Calculations on the etch step F(g) → F (on the site's own Si), with none of the surface's bonds parted (the first reaction of F• near the Si-Si back bond of (*Si)3SiBr) on Si(111) with one Br bonded to every outermost Si atom (lateral cell area of 1.15 nm²) with r²SCAN+rVV10 (remark: its electronic state is in doubt; the etchant has already bound at the start; the saddle may be that of another motion) yield a Si-F distance at the transition state (a bond that the reaction forms) of 2.03 Å and a lower bound on the transition state's imaginary frequency of 220 cm-1.

Calculations on the etch step (*N)SiF3 + CH3F(g) → *N(CH3) + SiF4(g) (CH3F breaking the last Si-N back bond; once the site has reacted with 2 HF) on amorphous Si$_{3}$N$_{4}$ with surface concentrations [F] = 4.3 nm⁻² and [NH] = 4.3 nm⁻² (initial d(Si-F) = 1.57, 1.58, 1.58 Å and d(Si-N) = 1.67 Å at the reacting Si, 1.67 Å bond broken, cell area 1.16 nm²) with r²SCAN+rVV10 (remark: one patch of a glass that a learned potential made; one site of one small amorphous model; the surface is metastable, as it has a lower form) yield a Si-F distance at the transition state (a bond that the reaction forms) of 1.75 Å, a N-C distance at the transition state (a bond that the reaction forms) of 2.49 Å, a F-C distance at the transition state (a bond that the reaction breaks) of 2.10 Å, a Si-N distance at the transition state (a bond that the reaction breaks) of 1.78 Å and a lower bound on the transition state's imaginary frequency of 424 cm-1.